DFT results

compound & symmetry & case & theory & remark & magnetic moment [μ_B/atom] \\
\hline
CaMnF6 & C2/m & (100) surface, 7.8 Å film & r2SCAN & - & 0.38 \\
(110)-oriented cubic TaCo2In surface & Fm-3m & 8.6 Å film & PBEsol & - & 0.02 \\
orthorhombic Cr3Co & Cmcm & - & optB88-vdW & doubtful & 0.69 \\
(100)-oriented monoclinic V5Pd7 surface & C2/m & 4.1 Å film & r2SCAN & doubtful: the cells may be in different spin or electronic states, so their differences needn't come from the stated change & 1.13 \\
Nb7Mn6 & R-3m & (10-11) surface, 12.6 Å film & r²SCAN+rVV10 & - & 1.01 \\
(110)-oriented tetragonal Pt3Ni5 surface & P4/mmm & 5.6 Å film & PBEsol & - & 0.60 \\
trigonal potassium chromium disulfide (KCrS2) & P-3m1 & (10-10) surface plane, 12.4 Å film & SCAN+rVV10 & - & 0.75 \\
Fe7Ir & I4/mmm & (100) surface, 6.0 Å film & r2SCAN & - & 2.65 \\
(101)-oriented tetragonal Fe3Co2 surface & P4/mmm & 11.0 Å film & HSE06 & - & 2.56 \\
(100)-oriented monoclinic CoI2O6 surface & P2_1 & 10.8 Å film & PBEsol & - & 0.33 \\
(010)-oriented orthorhombic ordered MnP0.5As0.5 surface & Pmn2_1 & 10.6 Å film & HSE06 & - & 1.49 \\
(110)-oriented B2 neptunium arsenide surface & - & 12.1 Å film & r2SCAN & - & 1.98 \\